Calculated properties

MoZnInF6 (P312, No. 149) by mBEEF -> volume 17.5 Å³/atom